Computed values

We ran DFT (r2SCAN) on Ag5Pd3Al (space group Imm2) (+1.2% biaxial strain in the (010) plane) and found that its calculated band gap is 0.00 eV.
When PdCoPt₄ (space group Pmmm, #47) (on the lattice of PdCoNi4) is calculated with DFT (r2SCAN), the calculated band gap is 0.00 eV.
We ran rVV10 on C2H8FN4O4P (space group Cc) (-1.5% uniaxial strain along [001], other dimensions held) and found that its calculated band gap is 4.87 eV.
We ran DFT (r2SCAN) on Zn₂GaMg (space group Pmma, #51) and found that its calculated band gap is 0.00 eV.
We ran DFT (PBEsol) on Ga4Al4P5As3 (space group Pmm2) (at 8 GPa) and found that its calculated band gap is 1.12 eV.
We ran hybrid DFT (HSE06) on Na₂Rb₂TeSe (space group Imma, #74) and found that its calculated band gap is 2.66 eV.
We ran r²SCANh on BaSnZrTiO₆ (space group P4mm, #99) (-2.25% biaxial strain in the (001) plane) and found that its calculated band gap is 1.99 eV.
When Mn₂C (space group Pnnm, #58) (spins up-up-down-down) is calculated with hybrid DFT (HSE06), the calculated band gap is 0.00 eV.
We ran hybrid DFT (HSE06) on Ga₂Bi₂S₅ (space group P3̄m1, #164) (remark: doubtful) and found that its calculated band gap is 0.31 eV.
We ran DFT (PBEsol) on Hf4Se3S (space group C2) and found that its calculated band gap is 0.00 eV.
We ran hybrid DFT (HSE06) on BaCuPTe₄ (space group I4̄, #82) and found that its calculated band gap is 0.89 eV.
We ran hybrid DFT (HSE06) on Ta₆CrMo₅ (space group Immm, #71) (+3% biaxial strain in the (010) plane, other dimensions held) and found that its calculated band gap is 0.00 eV.
When Ru₆CoSi₇ (space group P4/mmm, #123) is calculated with hybrid DFT (HSE06), the calculated band gap is 0.00 eV.
We ran DFT (PBEsol) on Pd₄Ag₅ (space group C2/m, #12) (+1.5% biaxial strain in the (001) plane) and found that its calculated band gap is 0.00 eV.
We ran HISS on TaCoSe₅ (space group Cmcm, #63) (+1.5% uniaxial strain along [100]) and found that its calculated band gap is 0.00 eV.
Measurements on unstrained SiO2 (amorphous, fused silica) find a band gap of 9.0 eV (298 K). When alpha-cristobalite SiO2 (space group P41212) (+4.5% shear strain between [001] and [100]) is calculated with WC (remark: doubtful: the cell may not be fully relaxed), the calculated band gap is 5.72 eV.
We ran DFT (PBEsol) on HfSc2PdCu2Zn3 (space group Amm2) and found that its calculated band gap is 0.00 eV.
When C₇H₈N₄Te (space group P2₁, #4) (at 3 GPa) is calculated with SCAN, the calculated band gap is 1.29 eV.
When Sr2BiTaO6 (space group Fm-3m) is calculated with hybrid DFT (HSE06), the calculated band gap is 3.33 eV.
We ran r²SCAN+D3(BJ) on SbP₅ (space group Cm, #8) (-3% biaxial strain in the (001) plane) and found that its calculated band gap is 0.00 eV.
When Ta₈BP₃ (space group P422, #89) is calculated with DFT (PBEsol), the calculated band gap is 0.00 eV.
When Si₂HCl₅ (space group P2₁/c, #14) (+2.4% uniaxial strain along [001]) is calculated with PBE0, the calculated band gap is 6.87 eV.
When Hf₂PdSb₃ (space group P4̄m2, #115) is calculated with DFT (PBEsol), the calculated band gap is 0.00 eV.
When CH3N3O2Se (space group P-1) (+1.6% biaxial strain in the (010) plane) is calculated with HISS, the calculated band gap is 5.85 eV.